Calculated properties

According to r2SCAN+rVV10, cubic BaNbO₃(100) on a rhombohedral CdCN₂(011̄2) substrate (remark: this method failed a lab check: work of separation) has a work of separation (WoS) of 1.24 J m⁻².
At the r2SCAN+rVV10 level, rhombohedral Bi₂Te₂Se(0001) on an α-Li₃N(101̄0) substrate shows a work of separation (WoS) of 0.53 J m⁻², a minimum interfacial distance of 2.89 angstrom and an interface dipole Δ of 1.83 eV.
At the r2SCAN+rVV10 level, 2L-Sr₂CoO₂Br₂ shows a reversible work of separation per unit interface area of 0.347 J m⁻², a shear stiffness of 42.7 GPa/nm and a vdW gap between facing atomic planes of 2.415 angstrom.
According to r2SCAN+rVV10, tetragonal AgInS₂(110) on a tetragonal MgSiAs₂(110) substrate has an interfacial separation energy per unit area of 1.52 J m⁻², a minimum distance across the interface of 2.19 angstrom and an interface dipole Δ of 0.29 eV.
At the r2SCAN+rVV10 level, rhombohedral MgPdF₆(011̄2) on a pyrochlore Gd₂Ti₂O₇(100) substrate shows a work of separation (WoS) of 1.04 J m⁻², a minimum interfacial distance of 1.94 angstrom and an interface dipole Δ of 1.13 eV.
According to r2SCAN+rVV10, cubic SrCl₂(110) on a rhombohedral BaSiF₆(101̄0) substrate has a work of separation (WoS) of 0.37 J m⁻², a minimum interfacial distance of 2.61 angstrom and an interface dipole Δ of 0.80 eV.
At the r2SCAN+rVV10 level, P-3m1 Ag2BaS2(10-11) on Pmn21 Cu2HgSiSe4(010) shows a work of separation (WoS) of 0.43 J m⁻², a minimum interfacial distance of 2.28 angstrom and an interface dipole Δ of -0.50 eV.
At the r2SCAN+rVV10 level, AlB2-type YSi₂(112̄0) on a cubic NiAl(110) substrate shows a work of separation (WoS) of 2.17 J m⁻², a minimum interfacial distance of 2.24 angstrom and a work function of the film minus that of the substrate of -1.11 eV.